Bi1 In2 Sb1 Sn2 [Pm] by MACE-MPA-0 (machine-learned potential) => enthalpy of mixing ΔH_mix from the P3m1 end members InSnSb and InSnBi 1.638 meV/atom